Relaxed structures from a DFT study of these cases:
- an N dangling bond (backed by two Si) with added H near the interface of Si3N4 on the polar faces of GaN
- an N dangling bond (backed by two Si) near the interface of Si3N4 on the polar faces of GaN

They can include metastable forms and reference structures, such as a clean host or a free molecule. Learned potentials proposed many of the starting structures, and made any amorphous part.

A periodic cell (Ga75H20N146Si50, charge +1), relaxed in HSE06:
291
Lattice="11.4786 0 0 -0.4415 11.4701 0 -0.2932 -0.2245 23.9293" pbc="T T T"
H 7.189 10.331 0.03
N 10.093 1.226 0.525
N 0.016 6.633 0.55
N 9.163 4.424 0.715
N 1.647 0.435 0.849
N 6.957 1.987 0.85
N 3.807 2.714 0.828
N 0.738 3.553 0.841
N 6.1 4.986 0.756
N 2.139 8.864 0.844
N 10.504 9.643 0.81
N 4.279 11.094 0.768
N 3.031 5.779 0.884
N 8.281 7.367 0.932
N 5.237 8.082 0.901
N 7.38 10.412 1.016
Ga 8.665 2.545 1.345
Ga 0.388 1.684 1.399
Ga 5.65 3.188 1.43
Ga 10.94 4.88 1.435
Ga 4.726 6.267 1.425
Ga 1.764 7.036 1.386
Ga 10.113 7.839 1.368
Ga 0.813 10.184 1.408
Ga 9.186 10.945 1.381
Ga 6.498 0.286 1.466
Ga 3.343 0.899 1.456
Ga 2.561 4.088 1.476
Ga 7.809 5.58 1.473
Ga 3.892 9.344 1.499
Ga 6.968 8.619 1.57
N 8.771 2.514 3.314
N 10.949 4.833 3.349
N 10.086 7.845 3.323
N 9.192 10.936 3.331
N 6.509 0.199 3.414
N 3.45 0.948 3.402
N 0.329 1.741 3.356
N 5.624 3.268 3.383
N 2.546 4 3.412
N 7.85 5.553 3.388
N 4.794 6.319 3.391
N 1.672 7.091 3.363
N 3.888 9.367 3.415
N 0.791 10.125 3.374
N 6.981 8.616 3.47
Ga 1.662 0.449 4.005
Ga 10.069 1.237 4.021
Ga 6.977 1.999 3.983
Ga 3.874 2.733 4.041
Ga 0.783 3.511 4.016
Ga 9.192 4.283 4.007
Ga 6.078 5.034 4.037
Ga 3.005 5.806 3.992
Ga -0.07 6.602 4.031
Ga 8.329 7.338 4.03
Ga 2.103 8.863 4.033
Ga 10.512 9.642 4
Ga 7.424 10.426 4.032
Ga 5.207 8.085 4.067
Ga 4.319 11.158 4.067
N 6.989 1.985 5.945
N 9.2 4.276 5.948
N 1.672 0.454 5.97
N 10.076 1.221 5.973
N 3.884 2.738 5.985
N 0.793 3.507 5.964
N 6.1 5.031 5.973
N 3.007 5.801 5.952
N -0.082 6.579 5.971
N 8.328 7.342 5.966
N 5.212 8.093 5.997
N 2.115 8.872 5.977
N 10.513 9.643 5.951
N 7.436 10.411 5.974
N 4.325 11.157 6.005
Ga 6.541 0.205 6.612
Ga 3.43 0.961 6.633
Ga 0.366 1.728 6.636
Ga 8.745 2.492 6.598
Ga 5.655 3.242 6.603
Ga 2.562 4.02 6.609
Ga 10.966 4.787 6.605
Ga 7.868 5.553 6.578
Ga 4.768 6.297 6.609
Ga 1.698 7.081 6.6
Ga 10.088 7.872 6.615
Ga 6.988 8.619 6.59
Ga 3.881 9.367 6.619
Ga 0.795 10.147 6.633
Ga 9.2 10.906 6.625
N 8.749 2.491 8.546
N 7.872 5.56 8.51
N 1.707 7.078 8.539
N 6.991 8.618 8.529
N 6.537 0.186 8.569
N 3.437 0.959 8.585
N 0.38 1.721 8.604
N 5.657 3.23 8.55
N 2.569 4.012 8.563
N 10.983 4.784 8.552
N 4.78 6.282 8.552
N 10.101 7.895 8.561
N 3.886 9.349 8.555
N 0.808 10.141 8.601
N 9.206 10.901 8.581
Ga 9.197 4.295 9.135
Ga -0.062 6.593 9.148
Ga 8.328 7.346 9.134
Ga 5.229 8.075 9.145
Ga 10.078 1.222 9.199
Ga 6.983 1.971 9.192
Ga 3.888 2.744 9.221
Ga 0.826 3.508 9.245
Ga 6.121 5.01 9.161
Ga 3.006 5.793 9.202
Ga 2.128 8.848 9.219
Ga 7.434 10.388 9.194
Ga 4.309 11.133 9.183
Ga 1.698 0.436 9.289
Ga 10.537 9.669 9.29
N 8.347 7.362 11.05
N 10.061 1.234 11.137
N 9.197 4.329 11.057
N 6.143 4.972 11.109
N 3.005 5.791 11.146
N -0.061 6.621 11.068
N 5.251 8.037 11.08
N 4.274 11.079 11.118
N 6.989 1.948 11.158
N 3.892 2.747 11.175
N 0.828 3.519 11.238
N 2.149 8.813 11.172
N 7.427 10.381 11.161
N 1.715 0.42 11.273
N 10.552 9.728 11.324
Ga 6.474 0.142 11.715
Ga 8.768 2.554 11.694
Ga 10.959 4.853 11.654
Ga 7.872 5.606 11.725
Ga 4.799 6.241 11.696
Ga 10.094 7.882 11.745
Ga 7.003 8.573 11.711
Ga 3.932 9.266 11.746
Ga 0.348 1.707 11.847
Ga 5.665 3.206 11.768
Ga 1.675 7.037 11.815
Ga 3.492 0.953 11.863
Ga 2.602 4.043 11.921
Ga 9.125 10.991 11.857
Ga 0.935 10.087 11.985
H 0.19 1.547 13.396
N 6.105 -0.019 13.549
H 3.783 1.118 13.45
N 8.938 2.94 13.546
N 10.809 5.163 13.595
N 8.095 5.747 13.643
N 5.027 6.079 13.587
N 10.011 7.781 13.646
N 7.002 8.256 13.603
N 1.41 7.099 13.747
N 4.079 8.643 13.739
N 2.947 4.267 13.803
N 9.02 -0.013 13.921
N 5.582 3.116 13.861
N 1.63 9.783 13.913
H -0.003 4.504 14.012
H 6.552 3.37 14.075
Si 9.166 4.548 14.091
H 4.279 9.581 14.117
Si 8.413 7.383 14.155
Si 5.511 7.58 14.188
Si 4.561 4.631 14.338
Si -0.205 6.795 14.271
H 9.328 10.957 14.448
H 0.45 2.683 14.468
Si 2.409 8.301 14.466
Si 5.607 1.32 14.564
Si 6.962 11.161 14.614
Si 8.832 1.701 14.695
N 0.573 3.377 15.209
Si 0.964 10.58 15.184
N 7.26 1.356 15.273
Si 2.197 3.9 15.283
N 1.579 0.789 15.436
N 10.725 10.623 15.544
N 3.408 2.749 15.849
N 9.229 4.303 15.763
N 4.67 0.459 15.898
N 10.106 1.816 15.882
N 5.703 7.63 15.902
N 8.476 7.81 15.87
N 6.607 10.157 15.928
N -0.378 6.721 16.026
Si -0.058 0.791 16.128
N 4.734 4.846 16.061
Si 10.619 3.432 16.212
N 2.818 8.014 16.169
Si 3.051 1.183 16.253
H 9.036 5.08 16.376
N 1.972 5.223 16.436
Si 7.047 8.564 16.43
N 1.299 10.017 16.839
Si 9.818 7.525 16.894
Si 4.394 7.926 16.898
Si 5.28 10.859 16.903
Si 4.604 3.356 16.95
H 6.488 2.056 17.07
Si 3.49 5.401 17.188
Si 0.513 5.711 17.181
Si -0.366 10.161 17.166
N 4.245 9.574 17.507
Si 2.516 9.162 17.565
N 5.748 2.371 17.701
N 11.08 4.13 17.687
N -0.148 0.295 17.832
N 2.572 1.385 17.885
H 6.893 5.91 17.867
N 10.325 8.898 17.885
N 9.453 6.398 18.123
N 4.098 6.698 18.106
N 7.083 8.746 18.148
N 6.818 0.108 18.165
N 3.605 4.027 18.195
H 2.044 0.647 18.32
N 0.653 6.75 18.586
Si 8.005 5.901 18.831
Si 7.339 10.349 18.848
Si 2.791 2.75 18.889
Si 5.866 1.289 19.139
Si 10.399 0.577 19.198
Si 10.213 3.853 19.221
N 2.09 8.886 19.317
N 8.48 4.338 19.417
Si 10.628 6.523 19.392
N 8.978 10.654 19.41
Si 10.112 9.292 19.575
N 10.117 2.162 19.747
Si 6.547 8.103 19.717
Si 4.333 6.264 19.818
N 4.994 -0.128 19.949
Si 1.642 7.299 19.937
N 3.994 2.205 19.986
N 1.514 3.154 19.972
N -0.431 5.029 20.137
N 5.491 4.865 20.179
N 7.546 6.829 20.246
N 2.626 5.914 20.308
N 9.93 7.795 20.315
N 4.939 7.907 20.275
N 6.676 9.742 20.32
N 6.476 2.421 20.404
N 2.146 0.369 20.479
Si 7.182 3.984 20.472
N -0.055 9.981 20.532
Si 1.711 10.109 20.549
N 10.966 1.315 20.734
Si 1.256 4.734 20.661
Si 3.805 0.692 20.786
Si 4.959 3.326 20.753
Si 4.789 9.712 20.788
Si 1.21 1.731 20.931
H -0.463 10.644 21.181
Si 8.72 7.376 21.468
H 0.148 8.217 21.503
H 7.686 0.902 21.618
N 0.718 7.376 21.559
N 3.122 9.905 21.648
Si 7.246 10.065 21.936
N 8.365 0.3 22.108
N 7.36 4.29 22.205
N 8.217 8.742 22.33
N 4.494 3.615 22.383
N 0.804 4.824 22.361
N 9.557 6.026 22.364
N 5.516 10.116 22.397
N 4.074 0.938 22.457
N 1.647 2.283 22.508
H 5.466 6.107 22.546
N 10.083 3.028 22.575
Si 9.597 1.339 22.739
Si -0.152 6.233 22.66
Si 8.947 4.424 22.88
Si 5.761 4.715 22.935
Si 3.414 2.392 23.043
Si 4.043 10.823 22.951
Si 0.378 3.34 23.054
H 10.123 9.4 23.722
H 4.985 7.909 23.813
H 1.898 8.636 23.753
H 7.939 7.3 23.853
